Q: What does PBE give for FeNiF4 [Cmmm]?
A: The lattice parameter a is 6.662 Å, the cell length b is 6.749 Å and the cell parameter along the c axis is 3.204 Å.

Q: What does r2SCAN+D3(BJ)-ATM give for ordered In0.8Ga0.2P(11-20) [R3m] (8.2 Å film)?
A: The VBM depth below vacuum is 5.48 eV.

Task: estimate the PBE+D3(BJ) result for MoS4V [Pmmn].
Answer: lattice parameter a 3.141 Å, cell length b 11.72 Å, cell parameter along the c axis 5.454 Å, volumetric mass density 4.550 g/cm3, mean nearest-neighbor separation 2.350 Å and mean spacing of neighbouring layers 5.862 Å

Q: What does optB88-vdW give for a sheet of Hf2S6Ti?
A: The CBM depth below vacuum is 5.91 eV.

Experiment gives bulk AgCl (Fm-3m) a band gap of 3.25 eV (0 K, indirect).
Task: estimate the r²SCAN result for rock-salt silver(I) chloride(001) [Fm-3m] (5.6 Å film).
Answer: calculated VBM–CBM gap 1.88 eV

Q: What does PET-OMAD-S (machine-learned potential) give for ordered In0.4Ga0.4Al0.2As [R3m]?
A: The elastic stiffness coefficient c44 is 25.87 GPa, the Poisson's ratio from the Hill-averaged bulk and shear moduli is 0.282, the estimated Vickers hardness (empirical correlation) is 4.536 GPa, the isotropic aggregate VP is 4.396 km s⁻¹, the aggregate shear-wave velocity VS is 2.421 km s⁻¹ and the ΘD (elastic) is 274.8 K.

Task: estimate the rev-vdW-DF2 result for a sheet of 3R-molybdenum diselenide [R3m] (1 layer).
Answer: mean nearest-neighbor separation 2.537 Å, thickness between the outermost atoms 3.353 Å and lattice parameter a 3.299 Å

Q: What does r²SCAN give for Ag3CuI4 [P-43m] (remark: doubtful: it includes the strain energy of another functional's geometry)?
A: The E_mix (ref. CuI and AgI, both F-43m) is 4.903 meV per atom.

Task: estimate the PBE result for MgSb2 [P21/m].
Answer: electronic density of states near the Fermi level (within about 0.2 eV) 0.329 states/eV per atom

Q: What does r²SCAN give for substitutional magnesium in hcp indium (1 in 36)?
A: The electronic density of states near the Fermi level (within about 0.4 eV) is 0.456 states/eV per atom.

Q: What does r²SCAN give for Ag2CuSn(010) [P2_1/m] (4.6 Å film)?
A: The electronic density of states near the Fermi level (within about 0.2 eV) is 0.431 states/eV per atom.

Task: estimate the PBE result for ordered W0.5Mo0.5Si2(100) [Cmmm] (11.2 Å film).
Answer: electronic density of states near the Fermi level (within about 0.2 eV) 0.406 states/eV per atom

Task: estimate the PBEsol result for a sheet of yttrium monochloride.
Answer: lattice parameter a 3.661 Å and thickness between the outermost atoms 6.318 Å

Q: What does PBEsol give for Si substituting for Ga in GaSc3N4 [Pmm2] (1 in 4) (remark: doubtful: it includes the strain energy of another functional's geometry)?
A: The substitution energy is -0.59 eV.

Task: estimate the PBE result for ordered In0.5Al0.25Ga0.25P(010) [Cm] (4.0 Å film).
Answer: VBM depth below vacuum 5.61 eV

Task: estimate the PBE result for Co3Cu [Pm-3m].
Answer: atomic volume 11.2 Å³/atom

Q: What does r2SCAN+rVV10 give for CrO6W [Pm] (remark: doubtful)?
A: The atomic volume is 11.8 Å³/atom.

Task: estimate the PBE result for arsenic substituting for silicon in α-tungsten disilicide (10% As).
Answer: electronic density of states near the Fermi level (within about 0.4 eV) 0.206 states/eV per atom

Q: What does PBEsol give for the (001) surface of PtCu2Al2 [C2/m] (4.5 Å film) (remark: doubtful)?
A: The electronic density of states near the Fermi level (within about 0.2 eV) is 0.492 states/eV per atom.

Task: estimate the PBE result for ordered Hf0.5Zr0.5O2(010) [Pc] (5.1 Å film).
Answer: surface energy σ 1.47 J m⁻²

Task: estimate the PBE result for ordered Zr0.5Ti0.5SiN2O [P1].
Answer: effective mass of electrons 2.56 m_0

Q: What does PBE give for the (001) surface of VW2Si6 [Fmmm] (20.4 Å film)?
A: The calculated VBM–CBM gap is 0.00 eV.

Q: What does PBE give for a (100) film of Pt2GeSi (about 8 Å thick ({110} on the underlying tetragonal axes), with Ta for the outermost Ge)?
A: The mean nearest-neighbor separation is 2.495 Å, the thickness between the outermost atoms is 5.117 Å and the first-neighbor distance from a substitutional site to the film's host atoms is 2.512 Å.

Task: estimate the PBEsol result for ordered TiSi0.5Ge1.5(100) [C2] (4.3 Å film).
Answer: WF 4.52 eV

Task: estimate the MACE-MPA-0 (machine-learned potential) result for ordered Mg0.5Cd0.5SnSi2O6 [C2].
Answer: atomic volume 12.7 Å³/atom

Q: What does PBE give for Si8TaW3 [Cmmm]?
A: The electronic density of states near the Fermi level (within about 0.4 eV) is 0.234 states/eV per atom.

Task: estimate the PBEsol result for CoGeNiSi3(11-20) [R3m] (7.7 Å film) (remark: doubtful: it includes the strain energy of another functional's geometry).
Answer: surface energy σ 1.58 J m⁻²

Q: What does PBEsol give for the (100) surface of V2Al5 [P4/mbm] (4.5 Å film)?
A: The electronic density of states near the Fermi level (within about 0.2 eV) is 1.421 states/eV per atom.

Q: What does r2SCAN+rVV10 give for the (10-10) surface of TaGeC2 [P63mc] (14.1 Å film) (remark: doubtful: it includes the strain energy of another functional's geometry)?
A: The surface energy σ is 1.87 J m⁻².

Task: estimate the LDA result for the (001) surface of CoNiSi4 [C2/m] (19.2 Å film).
Answer: electronic density of states near the Fermi level (within about 0.2 eV) 0.281 states/eV per atom

Task: estimate the PBE+D3 result for MgCdSe2O8 [C2/m].
Answer: effective mass of electrons 0.41 m_0

Q: What does r²SCAN give for ordered AlP0.5As0.5(110) [Pmn2_1] (10.2 Å film)?
A: The mean nearest-neighbor separation is 2.349 Å, the geometric slab thickness excluding atomic radii is 8.524 Å and the min. internuclear distance is 2.246 Å.